Simulation summary

At the SevenNet-0 (machine-learned potential) level, ε-FeSi in P213 (-0.8% uniaxial strain along [111]) shows a softest optical mode frequency at q = 0 (negative if unstable) of 111.7 cm-1.